First-principles data

Compound, Space group, Case, Functional, Mean nearest-neighbour distance [Å], Smallest first-neighbour distance of tin [Å], Longest Sn–neighbour distance in the first coordination sphere [Å]
Ca₂AgSn, #38, "+2.4% biaxial strain in the (100) plane, other dimensions held", DFT-PBEsol, 3.077, 2.912, 3.355